Simulation summary

r2SCAN run on vanadium monoselenide in P6_3/mmc finished: vanadium 3d occupation number per atom = 3.8, DOS-weighted average of E − E_VBM over occupied V 3d states = -1.33 eV, selenium 4p occupation number per atom = 4.8, DOS-weighted average of E − E_VBM over occupied Se 4p states = -3.96 eV
r2SCAN+U run on LiMn4O8 in P212121 finished: manganese 3d occupation number per atom = 4.8, DOS-weighted average of E − E_VBM over occupied Mn 3d states = -4.61 eV, oxygen 2p occupation number per atom = 4.9, DOS-weighted average of E − E_VBM over occupied O 2p states = -3.87 eV
r2SCAN run on TbMnSi in Pnma finished: terbium 5d occupation number per atom = 2.3, centroid of the occupied Tb 5d PDOS (EF = 0) = -2.27 eV, manganese 3d occupation number per atom = 5.5, centroid of the occupied Mn 3d PDOS (EF = 0) = -3.07 eV, silicon 3p occupation number per atom = 3.3, centroid of the occupied Si 3p PDOS (EF = 0) = -2.66 eV
r2SCAN run on AuCa3Rh2 in P4/mmm finished: rhodium 4d occupation number per atom = 9.0, centroid of the occupied Rh 4d PDOS (EF = 0) = -1.47 eV, gold 5d occupation number per atom = 9.9, centroid of the occupied Au 5d PDOS (EF = 0) = -4.60 eV
r2SCAN run on Ca2In5Zn3 in Ibam finished: zinc 3d occupation number per atom = 10, centroid of the occupied Zn 3d PDOS (EF = 0) = -7.62 eV, indium 5s occupation number per atom = 1.3, centroid of the occupied In 5s PDOS (EF = 0) = -5.78 eV, indium 5p occupation number per atom = 2.8, centroid of the occupied In 5p PDOS (EF = 0) = -2.82 eV
r2SCAN run on Al4GePt3Sr2 in P-4m2 finished: germanium 4p occupation number per atom = 3.1, centroid of the occupied Ge 4p PDOS (EF = 0) = -3.53 eV
r2SCAN run on Sn6SiO8 in P63mc finished: oxygen 2p occupation number per atom = 5.0, DOS-weighted average of E − E_VBM over occupied O 2p states = -3.83 eV
r2SCAN run on IrPd2Y5 in Pbam finished: yttrium 4d occupation number per atom = 2.0, centroid of the occupied Y 4d PDOS (EF = 0) = -2.17 eV, iridium 5d occupation number per atom = 8.1, centroid of the occupied Ir 5d PDOS (EF = 0) = -3.11 eV, palladium 4d occupation number per atom = 9.3, centroid of the occupied Pd 4d PDOS (EF = 0) = -3.43 eV
r2SCAN run on B6Ga4O15 in R3 finished: oxygen 2p occupation number per atom = 4.9, DOS-weighted average of E − E_VBM over occupied O 2p states = -2.98 eV
r2SCAN run on CrAl5 in P6322 finished: chromium 3d occupation number per atom = 5.3, centroid of the occupied Cr 3d PDOS (EF = 0) = -1.88 eV, aluminum 3p occupation number per atom = 2.1, centroid of the occupied Al 3p PDOS (EF = 0) = -4.44 eV
r2SCAN run on CdCsF6Zn in Imma finished: fluorine 2p occupation number per atom = 5.7, centroid of the occupied F 2p PDOS (EF = 0) = -2.11 eV
r2SCAN+U run on FeCr2Ti3(PO4)6 in P1 finished: phosphorus 3p occupation number per atom = 1.0, DOS-weighted average of E − E_VBM over occupied P 3p states = -7.76 eV, oxygen 2p occupation number per atom = 5.0, DOS-weighted average of E − E_VBM over occupied O 2p states = -5.55 eV
r2SCAN run on Ga3InSc4 in Pmm2 finished: scandium 3d occupation number per atom = 1.7, centroid of the occupied Sc 3d PDOS (EF = 0) = -1.36 eV, indium 5s occupation number per atom = 1.1, centroid of the occupied In 5s PDOS (EF = 0) = -5.91 eV, indium 5p occupation number per atom = 2.6, centroid of the occupied In 5p PDOS (EF = 0) = -2.27 eV
r2SCAN run on ScNi7 in Fm-3m finished: scandium 3d occupation number per atom = 2.2, centroid of the occupied Sc 3d PDOS (EF = 0) = -3.10 eV, nickel 3d occupation number per atom = 8.8, centroid of the occupied Ni 3d PDOS (EF = 0) = -2.16 eV
r2SCAN run on Y2AuGa in P21/m finished: gallium 4p occupation number per atom = 2.7, centroid of the occupied Ga 4p PDOS (EF = 0) = -1.69 eV
r2SCAN+rVV10 run on CaS4TaTl in P2_1/m finished: thallium 6s occupation number per atom = 2.0, DOS-weighted average of E − E_VBM over occupied Tl 6s states = -3.53 eV, thallium 6p occupation number per atom = 0.8, tantalum 5d occupation number per atom = 3.7, sulfur 3p occupation number per atom = 4.7, DOS-weighted average of E − E_VBM over occupied S 3p states = -1.70 eV
r2SCAN run on Fe2Ge2Th in I4/mmm finished: thorium 6d occupation number per atom = 2.9, centroid of the occupied Th 6d PDOS (EF = 0) = -2.92 eV, thorium 5f occupation number per atom = 0.5, centroid of the occupied Th 5f PDOS (EF = 0) = -1.97 eV, iron 3d occupation number per atom = 6.7, centroid of the occupied Fe 3d PDOS (EF = 0) = -2.73 eV
r2SCAN+rVV10 run on C12H8Cl2FeO4S8 in P-1 finished: iron 3d occupation number per atom = 5.8, DOS-weighted average of E − E_VBM over occupied Fe 3d states = -5.56 eV, hydrogen 1s occupation number per atom = 0.6, DOS-weighted average of E − E_VBM over occupied H 1s states = -6.50 eV, carbon 2p occupation number per atom = 2.4, DOS-weighted average of E − E_VBM over occupied C 2p states = -6.45 eV
r2SCAN+rVV10 run on BBr4Li in P-42c finished: boron 2p occupation number per atom = 2.2, bromine 4p occupation number per atom = 5.2, DOS-weighted average of E − E_VBM over occupied Br 4p states = -1.67 eV
r2SCAN+U run on Cl2Co2F5K3 in Imm2 finished: potassium 3p occupation number per atom = 6.0, DOS-weighted average of E − E_VBM over occupied K 3p states = -11.27 eV, cobalt 3d occupation number per atom = 7.2, DOS-weighted average of E − E_VBM over occupied Co 3d states = -2.23 eV, chlorine 3p occupation number per atom = 5.7, DOS-weighted average of E − E_VBM over occupied Cl 3p states = -1.46 eV
r2SCAN run on SnYZr2 in Cmcm finished: tin 5p occupation number per atom = 3.3, centroid of the occupied Sn 5p PDOS (EF = 0) = -2.16 eV
r2SCAN+rVV10 run on P4N4Br8 in P42/n finished: phosphorus 3p occupation number per atom = 1.7, DOS-weighted average of E − E_VBM over occupied P 3p states = -5.53 eV, nitrogen 2p occupation number per atom = 4.3, DOS-weighted average of E − E_VBM over occupied N 2p states = -3.08 eV, bromine 4p occupation number per atom = 5.1, DOS-weighted average of E − E_VBM over occupied Br 4p states = -1.83 eV
r2SCAN run on C3N3V8Zn2 in P-3m1 finished: nitrogen 2p occupation number per atom = 4.2, centroid of the occupied N 2p PDOS (EF = 0) = -6.14 eV
r2SCAN run on Ba2In7Si in P-4m2 finished: barium 5p occupation number per atom = 6.0, centroid of the occupied Ba 5p PDOS (EF = 0) = -14.36 eV, indium 5s occupation number per atom = 1.1, centroid of the occupied In 5s PDOS (EF = 0) = -5.83 eV, indium 5p occupation number per atom = 2.3, centroid of the occupied In 5p PDOS (EF = 0) = -3.03 eV